formula; space group; system; theory; remark; result
Ta-Ti-W-Mo compound TaTiWMo; Pmmn; +3% uniaxial strain along [100]; MACE-MPA-0 (machine-learned potential); -; "strain energy Es 11.94 meV atom⁻¹; stress along the uniaxial loading direction (positive for tension) 7.713 GPa"
HgZnSTe; P3m1; -; r2SCAN+D3(BJ); doubtful: the gap is so narrow that the bands may be crossed or inverted; calculated band gap 0.08 eV
ReWMo2O12; I4mm; -1.2% uniaxial strain along [001]; DFT (PBEsol); -; average transverse strain 0.217 %
Ga3P2N; Cc; -2.4% uniaxial strain along [010]; DFT (PBE); -; "strain energy Es 5.182 meV atom⁻¹; stress along the uniaxial loading direction (positive for tension) -3.982 GPa"
Heusler SnCoCu2; -; -; r2SCAN meta-GGA; -; mass density 9.266 g/cm³
Rb2MoO4; C2/m; +1.5% uniaxial strain along [100]; PBEsol0; -; calculated band gap 6.66 eV
Zr6Fe16GeSi6; Fm-3m; -; DFT (PBE); -; largest local spin magnetic moment μ_spin 0.870 μB
HfTiCN; P4/mmm; +1% biaxial strain in the (001) plane; optB88-vdW; -; "D(E) averaged from about 0.2 eV below to about 0.2 eV above EF 0.297 states/eV per atom; Fermi velocity averaged over the Fermi surface 6.591 10⁵ m/s; strain energy Es 4.424 meV atom⁻¹; mean in-plane stress σ∥ (positive = tensile) 6.216 GPa"
GeAs2S2Te2; Imm2; at 1 GPa; PET-MAD-S 1.6 (machine-learned potential); -; V/N 24.6 Å³ per atom
RbCsTeI6; F-43m; +4.5% uniaxial strain along [001]; DFT-LDA; doubtful; directionally averaged hole effective mass (harmonic mean) 0.653 mₑ
Heusler InCu2Y; Fm-3m; -; DFT (PBE); -; "elastic tensor component C44 43.71 GPa; Poisson's ratio (Hill) 0.310; aggregate compressional wave velocity VP 4.242 km s⁻¹; transverse sound velocity vt of the polycrystalline aggregate 2.224 km s⁻¹; elastic Debye temperature θD 279.7 K"
Hg2SeS; P-4m2; -2.4% biaxial strain in the (100) plane; rSCAN; -; calculated band gap 0.00 eV